Computed values

4H-SiC (space group P63mc), W on Si's site, 4H polytype, charge 0, spin 1, on the quasi-cubic site of Si, about C3v symmetry | r²SCAN on HSE06 geometries | net spin on all the C atoms 0.31 electrons | net spin on all the Si atoms 0.33 electrons | net spin on all the W atoms 1.36 electrons
RhCl on CN-precovered Rh(111) (2.0 CN/nm²), slab area 1.01 × 10⁻¹⁴ cm² per cell | rev-vdW-DF2 | net Bader charge on the adsorbate 0.23 e | work function change on adsorption -0.02 eV | highest harmonic wavenumber of the adsorbate 221 cm-1
SiHF$_{2}$ adsorbate on TaSi$_{2}$(10$\bar{1}$2), Si-terminated | optB88-vdW//rev-vdW-DF2 (remark: the same calculation in rev-vdW-DF2 missed its lab check) | formation energy (against HF(g), SiH4(g) and H2(g)) -3.15 eV
aqueous [VO2Cl(H2O)3], octahedral, singlet | B3LYP-D4/C-PCM with 12 explicit outer waters | mean bond length from V to Cl 2.392 Å | mean bond length from V to oxo 1.617 Å | mean bond length from V to water 2.177 Å | number of hydrogen bonds donated to the outer waters 5 | number of hydrogen bonds accepted from the outer waters 4
Li2PdGa (space group F-43m), (001) top surface, current along [110], single crystal with fully diffuse surfaces | r²SCAN + a Boltzmann size-effect model (remark: not checked against measurements; its bulk resistivity comes from a calculation that missed its lab check) | square-wire resistivity at 295 K (5 nm wide) 24.9 μΩ cm | square-wire resistivity at 295 K (10 nm wide) 16.5 μΩ cm | square-wire resistivity at 295 K (20 nm wide) 12.4 μΩ cm
clean molybdenum (110) surface, triethylaluminium adsorbed on a full inhibitor layer of (dimethylamino)trimethylsilane (bound by SiMe3(NMe2) → SiC5H14N* + ½ H2; 2.0 per nm²), less one molecule per cell,, 1.54 nm² supercell, gas pressure 10 Pa | transition-state theory on r²SCAN+rVV10 (remark: not checked against measurements; with estimated vibrations) | log10 of the equilibrium fractional coverage by the intact molecule, ignoring reactions (250 °C) 0.0
bixbyite In$_{2}$O$_{3}$, Sn–N complex (Sn$_\text{In}$–N$_\text{O}$), charge 0, on the In site with 6 O at 2.18 Å, atom: In with 1 N at 2.12 Å and 5 O at 2.17 to 2.27 Å, 2.1 Å from the defect | HSE06 ΔSCF on r²SCAN geometries (remark: such values missed their lab check, which had only other elements) | core-level In 3d binding-energy shift (relative to the same site in the perfect crystal) -0.32 eV | core-level In 3d binding-energy shift (relative to the mean over In's sites in the perfect crystal) -0.31 eV
antipolar orthorhombic (Pbca) ZrO2 with Ca on 3.12% of the cation sites and compensating vacancies on 1.56% of the O sites, clamped to the polar phase's (111) plane at +3% biaxial strain, in its own lowest orientation, one quasi-random Zr31CaO63 cell | DFT-PBEsol (remark: not checked against measurements) | shortest edge of the pseudocubic cell 5.110 Å | middle edge of the pseudocubic cell 5.143 Å | longest edge of the pseudocubic cell 5.321 Å